DFT results

compound; case; theory; remark; result
SiH3(NMe2) adsorbed on a free monolayer of WSe2; undissociated, 0.66 molecules/nm²; HSE06-D3//r2SCAN+rVV10; not checked against measurements; binding energy to the surface (negative if bound) -0.68 eV
MoO₂Br₂(ads) on Br-precovered Mo(110) with an Br areal density of 3.6 × 10^14 cm⁻²; supercell area of 1.12 nm²; r2SCAN+rVV10//rev-vdW-DF2; "the same calculation in rev-vdW-DF2 missed its lab check on clean surfaces; the layer rearranges into a higher form than its reference, and a lower one may exist; it may split as it lands"; "ΔE_ads (negative for stable adsorption) -5.49 eV; shift in adsorption energy vs. the clean surface (positive if weaker) 0.55 eV"
hexafluoroacetylacetone (enol) adsorbed on Si(100)-(2×1), with one H on each dimer atom; undissociated, 0.85 molecules/nm²; RPBE-D3//r2SCAN+rVV10; "not checked against measurements; at best metastable, as a reacted form is lower in r2SCAN+rVV10"; binding energy to the surface (negative if bound) -0.26 eV
Si(OEt)4 adsorbed on fluorinated monoclinic HfO2(-111), with 18.3 F per nm²; undissociated, 0.76 molecules/nm²; HSE06-D3//r2SCAN+rVV10; "not checked against measurements; the surface is metastable, as it has a lower form; a bond of the surface opens"; binding energy to the surface (negative if bound) -2.15 eV
MoOCl4 adsorbed on Si-terminated hexagonal MoSi2(10-11); -; rev-vdW-DF2; this method missed its lab check; "ΔE_ads (negative for stable adsorption) -3.26 eV; E_form using solid Mo and HCl, H₂O and H₂ gases as references -4.05 eV"
Si(nPr)Cl3 adsorbed on Si0.5Ge0.5(100)-(2×1), with one H on each dimer atom; undissociated, 0.82 molecules/nm²; RPBE-D3//r2SCAN+rVV10; "not checked against measurements; one random arrangement of the alloy"; binding energy to the surface (negative if bound) -0.42 eV
SiH3Cl adsorbed on Si/Ti-terminated Ti5Si3(0001); -; rev-vdW-DF2; "this method missed its lab check; the program warned about an electronic state"; "ΔE_ads (negative for stable adsorption) -2.65 eV; ΔE_form with SiH₄, HCl and H₂ gases as the energy reference -3.40 eV"
surface-bound SiO on IrSi (011) in the b < a < c axis setting, Si-terminated; -; optB88-vdW//rev-vdW-DF2; the same calculation in rev-vdW-DF2 missed its lab check; "ΔE_ads (negative for stable adsorption) -3.15 eV; ΔE_form with H₂O, SiH₄ and H₂ gases as the energy reference -1.92 eV"
Co(EtCp)2 adsorbed on Al/Co-terminated CoAl(110) precovered with 1.9 CH3CH(CH2)CH3 per nm²; supercell area of 1.6 nm²; RPBE//rev-vdW-DF2; "the same calculation in rev-vdW-DF2 missed its lab check on clean surfaces; the program warned about an electronic state"; "ΔE_ads (negative for stable adsorption) 0.52 eV; shift in adsorption energy vs. the clean surface (positive if weaker) 0.40 eV"
Al(C₂H₅)₂Cl/Al₃Ta(110) (Al-terminated); -; rev-vdW-DF2; "this method missed its lab check; some starts fell apart, so it may be short-lived"; "ΔE_ads (negative for stable adsorption) -1.70 eV; E_form using solid Al and CH₄, HCl and H₂ gases as references 0.02 eV"
tBuCOOH adsorbed on amorphous SiO2 with 2.1 OSiMe3 and 2.1 OH per nm²; undissociated, 0.69 molecules/nm²; rev-vdW-DF2//r2SCAN+rVV10; "not checked against measurements; distant slab atoms move, so it may depend on the cell's size; one small patch, and a learned potential made the glass; the surface is metastable, as it has a lower form; at best metastable, as a reacted form is lower in r2SCAN+rVV10"; binding energy to the surface (negative if bound) -0.80 eV
atomic Cl on the hydroxylated (1̄11) face of monoclinic ZrO₂, 4.5 bridging OH per nm²; at an adsorbate coverage of 0.75 per square nanometre; HSE06-D3//r2SCAN+rVV10; not checked against measurements; "binding energy to the surface (negative if bound) -1.51 eV; adsorption energy E_ads, with ½ E(Cl₂) as the adsorbate reference -0.20 eV"
InMe3 adsorbed on fluorinated wurtzite ZnO(10-10), with 11.9 F per nm²; undissociated, 0.75 molecules/nm²; ωB97M-V//r2SCAN+rVV10; "not checked against measurements; partly dissociated, with a bond stretched by over 18%; the surface is metastable, as it has a lower form; at best metastable, as a reacted form is lower in r2SCAN+rVV10; a bond of the surface opens"; binding energy to the surface (negative if bound) -1.29 eV
AlHCl₂ on the (110) surface of tungsten; -; rev-vdW-DF2; this method missed its lab check; "ΔE_ads (negative for stable adsorption) -2.97 eV; formation energy referenced to solid Al and gas-phase HCl and H₂ -4.64 eV"
SiI₄/NbSi₂(101̄2) (Si-terminated); -; rev-vdW-DF2; "this method missed its lab check; some starts fell apart, so it may be short-lived"; "ΔE_ads (negative for stable adsorption) -0.94 eV; ΔE_form with HI, SiH₄ and H₂ gases as the energy reference -3.61 eV"
adsorbed SiF₃N(CH₃)₂ on Ni/Si-terminated NiSi(111); -; optB88-vdW//rev-vdW-DF2; the same calculation in rev-vdW-DF2 missed its lab check; "ΔE_ads (negative for stable adsorption) -0.72 eV; formation energy with gas-phase CH₄, NH₃, SiH₄, HF and H₂ molecules as reference -3.50 eV"